First-principles data

[ωB97M-V/SMD//B3LYP-D4] third transition state for Si–N bond cleavage by aqueous HF in the silicon nitride cluster model Si(NH2)2F-NHSiH3, 4 further explicit waters, etchant at 1 mol/L, associative path; at this point: 2 H transfers: Si–N(leaving group) Wiberg bond index = 0.61, IAO partial charge of the central Si = 1.83 e, IAO charge on the leaving N = -1.17 e
[ωB97M-V/SMD//B3LYP-D4] first transition state in the aqueous cleavage of the Si-N bond of Si(NH2)2-NH in the ring Si(NH2)2NH(SiH2NH)3 (a cluster model of silicon nitride) by HF, 3 further explicit waters, etchant at 1 mol/L, associative path; at this point: Si-F forms: Si–N(leaving group) Wiberg bond index = 0.80, IAO partial charge of the central Si = 1.74 e, IAO charge on the leaving N = -1.17 e, WBI(Si–F, forming) = 0.17
[ωB97M-V/SMD//B3LYP-D4] third transition state in the aqueous cleavage of the Si-N bond of Si(OSiH3)2(OH)-NHSiH3 (a cluster model of silicon oxynitride) by OH⁻, 3 further explicit waters, etchant at 1 mol/L, associative path; at this point: Si-N breaks and H transfer: Si–N(leaving group) Wiberg bond index = 0.34, IAO partial charge of the central Si = 1.83 e, IAO charge on the leaving N = -0.95 e
[ωB97M-V/SMD//B3LYP-D4] intermediate in the aqueous cleavage of the Si-N bond of Si(OH)3-NHSiH3 (a cluster model of silicon nitride) by water (helped by H2SO4), 3 further explicit waters, etchant at 1 mol/L, its parts already together, associative path; at this point: adduct: Si–N(leaving group) Wiberg bond index = 0.44, IAO partial charge of the central Si = 1.86 e, IAO charge on the leaving N = -0.93 e
[ωB97M-V/SMD//B3LYP-D4] the third transition state in the aqueous cleavage of the Si-N bond of Si(OPO(OH)2)(OH)2-NHSiH3 (a cluster model of nitride in phosphoric acid) by water, 3 further explicit waters, in pure water, associative path; at this point: Si-N breaks: Si–N(leaving group) Wiberg bond index = 0.16, IAO partial charge of the central Si = 1.91 e, IAO charge on the leaving N = -0.99 e
[ωB97M-V/SMD//B3LYP-D4] second saddle point along the path for aqueous-phase Si–N cleavage by OH⁻ in a Si(OH)3–NH2 cluster representing silicon nitride, 4 further explicit waters, etchant at 1 mol/L, associative path; at this point: H transfer: Si–N(leaving group) Wiberg bond index = 0.54, IAO partial charge of the central Si = 1.83 e, IAO charge on the leaving N = -0.89 e
[ωB97M-V/SMD//B3LYP-D4] the second transition state in the aqueous cleavage of the Si-N bond of Si(OH)2F-NHSiH3 (a cluster model of silicon nitride) by water (helped by H3PO4), 3 further explicit waters, etchant at 1 mol/L, associative path; at this point: H transfer: Si–N(leaving group) Wiberg bond index = 0.62, IAO partial charge of the central Si = 1.90 e, IAO charge on the leaving N = -1.09 e
[ωB97M-V/SMD//B3LYP-D4] second transition state in the aqueous cleavage of the Si-N bond of SiH(NH2)2-NHSiH3 (a cluster model of hydrogen-rich nitride or polysilazane) by HF2⁻, 3 further explicit waters, etchant at 1 mol/L, associative path; at this point: Si-F forms: Si–N(leaving group) Wiberg bond index = 0.69, IAO partial charge of the central Si = 1.54 e, IAO charge on the leaving N = -1.20 e, WBI(Si–F, forming) = 0.15
[ωB97M-V/SMD//B3LYP-D4] the first intermediate in the aqueous cleavage of the Si-N bond of SiF3-NHSiH3 (a cluster model of silicon nitride) by NH2OH (by its O), 3 further explicit waters, etchant at 1 mol/L, associative path; at this point: adduct: Si–N(leaving group) Wiberg bond index = 0.81, IAO partial charge of the central Si = 1.98 e, IAO charge on the leaving N = -1.20 e, WBI(Si–O, new bond) = 0.37
[ωB97M-V/SMD//B3LYP-D4] second saddle point along the path for aqueous-phase Si–N cleavage by H2F3⁻ in a Si(NHSiH3)2F–NHSiH3 cluster representing silicon nitride, 3 further explicit waters, etchant at 1 mol/L, associative path; at this point: 4 H transfers: Si–N(leaving group) Wiberg bond index = 0.77, IAO partial charge of the central Si = 1.82 e, IAO charge on the leaving N = -1.18 e
[ωB97M-V/SMD//B3LYP-D4] intermediate species in Si–N bond rupture via F⁻ attack on Si(OH)3-N(CH3)2 (a molecular model of SiCN) in aqueous medium, 3 further explicit waters, etchant at 1 mol/L, associative path; at this point: adduct: Si–N(leaving group) Wiberg bond index = 0.34, IAO partial charge of the central Si = 1.85 e, IAO charge on the leaving N = -0.47 e, WBI(Si–F, new bond) = 0.48
[ωB97M-V/SMD//B3LYP-D4] third transition state in the aqueous cleavage of the Si-N bond of Si(OH)3-NHCH3 (a cluster model of SiCN) by water (helped by H3PO4), 3 further explicit waters, etchant at 1 mol/L, associative path; at this point: Si-N breaks: Si–N(leaving group) Wiberg bond index = 0.12, IAO partial charge of the central Si = 1.92 e, IAO charge on the leaving N = -0.68 e
[ωB97M-V/SMD//B3LYP-D4] sixth transition state in the aqueous cleavage of the Si-N bond of Si(NH2)2F-N(SiH3)2 (a cluster model of silicon nitride) by acid hydrolysis with H3O⁺, 3 further explicit waters, etchant at 1 mol/L, associative path; at this point: Si-N breaks: Si–N(leaving group) Wiberg bond index = 0.12, IAO partial charge of the central Si = 1.86 e, IAO charge on the leaving N = -1.14 e
[ωB97M-V/SMD//B3LYP-D4] the first intermediate in the aqueous cleavage of the Si-N bond of Si(CH3)(NH2)2-NHSiH3 (a cluster model of SiCN) by HF2⁻, 3 further explicit waters, etchant at 1 mol/L, associative path; at this point: adduct: Si–N(leaving group) Wiberg bond index = 0.76, IAO partial charge of the central Si = 1.71 e, IAO charge on the leaving N = -1.18 e, WBI(Si–F, new bond) = 0.45
[ωB97M-V/SMD//B3LYP-D4] second transition state in the aqueous cleavage of the Si-N bond of Si(OH)-NH at a corner of the cage Si4(NH)6, whose other corners bear H (a cluster model of silicon nitride) by HF, 3 further explicit waters, etchant at 1 mol/L, associative path; at this point: Si-N breaks: Si–N(leaving group) Wiberg bond index = 0.18, IAO partial charge of the central Si = 1.85 e, IAO charge on the leaving N = -0.99 e
[ωB97M-V/SMD//B3LYP-D4] second intermediate in the aqueous cleavage of the Si-N bond of Si(NH2)2F-NHSiH3 (a cluster model of silicon nitride) by water (helped by NH4⁺), 3 further explicit waters, etchant at 1 mol/L, associative path; at this point: adduct: Si–N(leaving group) Wiberg bond index = 0.79, IAO partial charge of the central Si = 1.81 e, IAO charge on the leaving N = -1.18 e, WBI(Si–O, new bond) = 0.42
[ωB97M-V/SMD//B3LYP-D4] fourth transition state in the aqueous cleavage of the Si-N bond of Si(NHSiH3)(NH2)2-NH2 (a cluster model of silicon nitride) by H3PO4, 3 further explicit waters, etchant at 1 mol/L, associative path; at this point: Si-O forms: Si–N(leaving group) Wiberg bond index = 0.49, IAO partial charge of the central Si = 1.76 e, IAO charge on the leaving N = -0.77 e, WBI(Si–O, forming) = 0.07
[ωB97M-V/SMD//B3LYP-D4] the fourth transition state in the aqueous cleavage of the Si-N bond of SiH(NH2)2-NHSiH3 (a cluster model of hydrogen-rich nitride or polysilazane) by HF2⁻, 3 further explicit waters, etchant at 1 mol/L, associative path; at this point: Si-N breaks: Si–N(leaving group) Wiberg bond index = 0.15, IAO partial charge of the central Si = 1.60 e, IAO charge on the leaving N = -0.98 e
[ωB97M-V/SMD//B3LYP-D4] second transition state for Si–N bond cleavage in the SiCN cluster model Si(OH)3-NHCH3 by HF and H3O⁺ in aqueous solution, 3 further explicit waters, etchant at 1 mol/L, its parts already together, associative path; at this point: Si-N breaks and H transfer: Si–N(leaving group) Wiberg bond index = 0.09, IAO partial charge of the central Si = 1.98 e, IAO charge on the leaving N = -0.69 e
[ωB97M-V/SMD//B3LYP-D4] second transition state in the aqueous cleavage of the Si-N bond of Si(NH2)2-NH in the ring Si(NH2)2NH(SiH2NH)2 (a cluster model of silicon nitride) by water (helped by H3PO4), 3 further explicit waters, etchant at 1 mol/L, associative path; at this point: 2 H transfers: Si–N(leaving group) Wiberg bond index = 0.78, IAO partial charge of the central Si = 1.71 e, IAO charge on the leaving N = -1.18 e
[ωB97M-V/SMD//B3LYP-D4] third transition state for Si–N bond cleavage by aqueous OH⁻ in the silicon nitride cluster model Si(NH2)3-NHSi(OH)3, 3 further explicit waters, etchant at 1 mol/L, associative path; at this point: 2 H transfers: Si–N(leaving group) Wiberg bond index = 0.53, IAO partial charge of the central Si = 1.72 e, IAO charge on the leaving N = -1.06 e
[ωB97M-V/SMD//B3LYP-D4] fifth intermediate in the aqueous cleavage of the Si-N bond of Si(NH2)3-NH2 (a cluster model of silicon nitride) by water (helped by HF), 3 further explicit waters, etchant at 1 mol/L, associative path; at this point: adduct: Si–N(leaving group) Wiberg bond index = 0.43, IAO partial charge of the central Si = 1.74 e, IAO charge on the leaving N = -0.76 e, WBI(Si–O, new bond) = 0.72
[ωB97M-V/SMD//B3LYP-D4] third intermediate in the aqueous cleavage of the Si-N bond of SiF3-NHSiH3 (a cluster model of silicon nitride) by NH3, 3 further explicit waters, etchant at 1 mol/L, associative path; at this point: adduct: Si–N(leaving group) Wiberg bond index = 0.46, IAO partial charge of the central Si = 1.92 e, IAO charge on the leaving N = -0.94 e, WBI(Si–O, new bond) = 0.58
[ωB97M-V/SMD//B3LYP-D4] first transition structure for hydrolytic Si–N bond scission aided by H3PO4 in SiF3-N(SiH3)2 (a molecular model of silicon nitride) in aqueous medium, 3 further explicit waters, etchant at 1 mol/L, associative path; at this point: Si-O forms: Si–N(leaving group) Wiberg bond index = 0.79, IAO partial charge of the central Si = 2.02 e, IAO charge on the leaving N = -1.35 e, WBI(Si–O, forming) = 0.19